ωB97M-V/SMD//B3LYP-D4 gives the Si–Cl bond-breaking reaction in water between NH<sub>3</sub> and the Si(SiH<sub>3</sub>)<sub>3</sub>–Cl cluster model of halogen-etched Si (3 additional explicit water molecules, 1 M etchant, associative mechanism) (remark: this method missed its lab check; no saddle was found, so a constrained structure stands in for it) an electronic energy of the second transition state (Si–Cl bond breaking) with respect to the isolated reactants of -19.7 kJ mol⁻¹.
a collision-limit estimate on CCSD(T)//PBE0-D3(BJ) gives the gas-phase reaction Fe(C4H6)(CO)3 → Fe(C4H6)(CO)2 + CO (C4H6: butadiene) (remark: not checked against measurements; a ground state's spin is unsure; a large T1 diagnostic) a log10 k<sub>∞</sub> (s⁻¹), upper bound, 200 °C of -2.8, a log10 k<sub>∞</sub> (s⁻¹), upper bound, 300 °C of 1.1 and a log10 k<sub>∞</sub> (s⁻¹), upper bound, 400 °C of 3.8.
PBEsol ΔSCF on r²SCAN+rVV10 geometries gives a C atom (bonded to H, 2 C and Pt; one of 2 alike) of intact adsorbed Pt(MeCp)Me3 on bare Ru(0001) (coverage 0.99 per nm²) (remark: not checked against measurements; partly dissociated, with a bond stretched by over 18%; at best metastable, as a reacted form is lower) a core-level C 1s binding-energy shift (relative to C bonded to H, 2 C and Pt in gaseous Pt(MeCp)Me3, 1.41, 1.43 and 2.33 Å from its heavy neighbours, after adding the adsorbate-free surface's work function) of -0.81 eV.
HSE06+D3(BJ) predicts that an O dangling bond backed by a single Al near the interface of amorphous Al<sub>2</sub>O<sub>3</sub> deposited on monolayer WSe<sub>2</sub> (d<sub>int</sub> = 1.2 Å (in a-Al<sub>2</sub>O<sub>3</sub>, from interface #2)) (remark: one site in one model; one charge is only metastable; the glass itself may hold the carrier; not converged with the cell's size; this method missed its lab check) has a trap energy above the valence band of 1L WSe<sub>2</sub>, +1/0 transition of -0.77 eV, a transition level below conduction band of monolayer WSe2 (+1/0) of 2.52 eV, a defect level (+1/0) above E<sub>V</sub> of a-Al<sub>2</sub>O<sub>3</sub> of 1.45 eV and an energy from the +1/0 transition level up to the amorphous Al<sub>2</sub>O<sub>3</sub> CBM of 3.99 eV.
HSE06 gives a Ni interstitial defect in zinc-blende InP a Ni–P nearest-neighbour bond length for charge +1 of 2.33 Å and a Ni–P nearest-neighbour bond length for charge 0 of 2.31 Å.
HSE06-D3(BJ)//r²SCAN+rVV10 with a CCSD(T) cluster correction predicts that the reaction H* + H* → H2(g) (recombinative desorption) at two bonded surface atoms (Ge-H and Ge-H) on H-passivated Ge(110) (periodic surface cell, 1.36 nm²) (remark: not checked against measurements) has an overall reaction energy, products separated of 1.45 eV, an energy change of reaction up to the adsorbed products of 1.39 eV and an energy required to desorb the gaseous product of 0.07 eV.
rev-vdW-DF2 gives an ordered monolayer of the phosphonic acid C18H39O3P (R-PO(OH)2 → RPO3* + H2, R = octadecyl) on bare W(110) (4.04 molecules per nm², 2 per cell) (remark: this kind of calculation missed its lab check) a d<sub>SAM</sub> (top uncoated-surface atom to top adsorbate atom, excl. H) of 19.3 Å.
HISS + transition-state theory with r²SCAN prefactors predicts that interstitial H in amorphous In-Ga-Zn oxide (In:Ga:Zn = 2:2:1) (remark: a learned potential made the glass; the activation energy is too high, to judge by measurements) has a standard deviation over samples of the activation energy of the defect's diffusivity at charge +1, 100 to 400 °C of 0.17 eV.